The band of the symmetric C-H stretch of CH3 bonded to C (mixed with the symmetric C-H stretch of CH2 bonded to C and O; one mode per cell) at the reacting site after the step O-H* + SiMe3(OEt) → O-SiMe2(OEt)* + CH4 on amorphous SiO₂ slab bearing 4.1 OH per square nanometer of surface (1.5 nm² supercell) was studied in r²SCAN+rVV10 (remark: one small patch, and a learned potential made the glass; the product may have lower forms), where its mean length of the stretching bonds equals 1.093 Å, its Cartesian force constant between the bond's two atoms (along the bond) equals 30.0 eV/Å² and its share of the named motion in the band equals 59 %.